First-principles data

- amorphous indium zinc oxide with an atomic In:Zn ratio of 1:2, Zn atom (neighbours O at 1.95, 1.97 and 2.04 Å; H at 1.71 Å; nearest metal Zn at 2.89 Å; 1.71 Å from the defect) at an O vacancy holding one H (charge -1; as H on metal; the missing O was bonded to 2 In and 2 Zn; nearest metals Zn at 1.9 Å, In at 2.1 Å, In at 2.3 Å, Zn at 2.7 Å and Zn at 3.2 Å): LAK on r2SCAN geometries (remark: such values missed their lab check; a learned potential made the glass; it may ionize in a larger cell; metals trap two of the electrons, and in HSE06 such forms are almost never as stable as charge +1) ⁶⁷Zn NMR quadrupolar coupling parameter C_Q 23.7 MHz, ηQ 0.60
- a-In–Ga–Zn–O with cation ratio In:Ga:Zn = 2:1:3, Zn atom (bonded to 4 O at 1.95 to 2.21 Å), defect-free, quenched sample 6: HSE06 on r2SCAN geometries (remark: such values missed their lab check; a learned potential made the glass) ⁶⁷Zn NMR quadrupolar coupling parameter C_Q 29.4 MHz
- amorphous In-Ga-Zn oxide (In:Ga:Zn = 1:3:6), Zn atom (bonded to 4 O at 1.94 to 2.06 Å), defect-free, quenched sample 6: r²SCAN (remark: such values missed their lab check; a learned potential made the glass) ⁶⁷Zn NMR quadrupolar coupling parameter C_Q 26.4 MHz, ηQ 0.47
- amorphous gallium zinc oxide with an atomic Ga:Zn ratio of 1:2, Zn atom (bonded to 5 O at 1.94 to 2.31 Å), defect-free, quenched sample 3: HSE06 on r2SCAN geometries (remark: such values missed their lab check; a learned potential made the glass; the sign means little, as η is near 1) ⁶⁷Zn NMR quadrupolar coupling parameter C_Q -21.3 MHz
- amorphous indium zinc oxide with an atomic In:Zn ratio of 1:5, Zn atom (bonded to 4 O; 2.44 Å from the defect) at interstitial H (charge +1; as a hydroxyl; nearest metals Zn at 2.2 Å, Zn at 2.4 Å, Zn at 2.4 Å, Zn at 2.7 Å and In at 2.7 Å): LAK on r2SCAN geometries (remark: such values missed their lab check; a learned potential made the glass; includes a lasting rearrangement of the glass) ⁶⁷Zn NMR quadrupolar coupling parameter C_Q -14.7 MHz
- amorphous indium zinc oxide with an atomic In:Zn ratio of 1:3, Zn atom (bonded to 4 O at 1.93 to 2.10 Å), defect-free, quenched sample 6: HSE06 on r2SCAN geometries (remark: such values missed their lab check; a learned potential made the glass) ⁶⁷Zn NMR quadrupolar coupling parameter C_Q 22.7 MHz
- amorphous Ga-Zn oxide (Ga:Zn = 1:5), Zn atom (bonded to 3 O and 1 H; to 4 O without the defect; 1.70 Å from the defect) at interstitial H (charge -1; as H on metal; nearest metals Zn at 1.6 Å, Zn at 1.7 Å, Zn at 2.4 Å, Zn at 2.4 Å and Zn at 3.0 Å): HSE06 on r2SCAN geometries (remark: such values missed their lab check; a learned potential made the glass; usually not the lowest form at this charge) ⁶⁷Zn NMR quadrupolar coupling parameter C_Q 13.7 MHz
- a-In–Ga–Zn–O with cation ratio In:Ga:Zn = 1:1:4, Zn atom (bonded to 5 O; 3.87 Å from the defect) at an O vacancy holding two H (charge 0; as two H on metals; the missing O was bonded to 2 In and 2 Zn; nearest metals In at 2.0 Å, Zn at 2.1 Å, Zn at 2.2 Å, In at 2.9 Å and Ga at 3.1 Å): HSE06 on r2SCAN geometries (remark: such values missed their lab check; a learned potential made the glass; the sign means little, as η is near 1) ⁶⁷Zn NMR quadrupolar coupling parameter C_Q -29.5 MHz
- amorphous gallium zinc oxide with an atomic Ga:Zn ratio of 1:1, Zn atom (bonded to 4 O; 3.79 Å from the defect) at an O vacancy holding one H (charge +1; as H on metal; the missing O was bonded to 1 Ga and 3 Zn; nearest metals Zn at 1.7 Å, Zn at 2.0 Å, Ga at 2.1 Å, Zn at 2.9 Å and Ga at 3.4 Å): LAK on r2SCAN geometries (remark: such values missed their lab check; a learned potential made the glass) ⁶⁷Zn NMR quadrupolar coupling parameter C_Q -22.7 MHz
- amorphous indium zinc oxide with an atomic In:Zn ratio of 2:1, Zn atom (bonded to 4 O; 2.78 Å from the defect) at interstitial H (charge +1; as a hydroxyl; nearest metals In at 2.6 Å, In at 2.7 Å, In at 2.7 Å, Zn at 2.8 Å and In at 2.9 Å): LAK on r2SCAN geometries (remark: such values missed their lab check; a learned potential made the glass; includes a lasting rearrangement of the glass) ⁶⁷Zn NMR quadrupolar coupling parameter C_Q -30.0 MHz
- a-In–Ga–Zn–O with cation ratio In:Ga:Zn = 1:4:1, Zn atom (bonded to 3 O and 1 H; to 5 O without the defect; 1.71 Å from the defect) at an O vacancy holding two H (charge +2; as one H on metal and a hydroxyl; the missing O was bonded to 1 In, 1 Ga and 2 Zn; nearest metals Zn at 1.9 Å, Zn at 2.0 Å, Ga at 2.2 Å, In at 2.4 Å and Ga at 3.5 Å): r²SCAN (remark: such values missed their lab check; a learned potential made the glass; the structure isn't a minimum in HSE06) ⁶⁷Zn NMR quadrupolar coupling parameter C_Q -24.2 MHz, ηQ 0.88
- amorphous gallium zinc oxide with an atomic Ga:Zn ratio of 2:1, Zn atom (bonded to 3 O; to 4 O without the defect; 2.09 Å from the defect) at an O vacancy with one H 3.4 Å away (charge +1; as H on metal; the missing O was bonded to 2 Ga and 1 Zn; the metals nearest to the vacant site are Ga at 1.7 Å, Ga at 2.0 Å, Zn at 2.1 Å, Ga at 3.3 Å and Zn at 3.4 Å): LAK on r2SCAN geometries (remark: such values missed their lab check; a learned potential made the glass) ⁶⁷Zn NMR quadrupolar coupling parameter C_Q 53.4 MHz